First-principles data

We ran HSE06-D3(BJ)//r²SCAN+rVV10 on the reaction Si-H* + SiH3(NSi2H6) → Si-SiH3* + disilazane (ligand exchange on a hydrogen-ended surface) on H:Si(100)-2×1 with both atoms of every dimer singly terminated (1.18 nm² cell) (remark: its k-points omit Γ, so the gap may be too wide) and found that its lowest unoccupied eigenvalue of the final-state slab (E_vac = 0, any gas-phase product removed) is -3.40 eV.